Formula  Symmetry  System  Theory  Remark  Defect formation energy [eV]
intermetallic Li₂RhGa  F-43m  neutral missing rhodium atom, 32-atom host supercell, chemical potentials taken from the elemental phases  SCAN+rVV10  doubtful: the cell isn't fully relaxed  1.35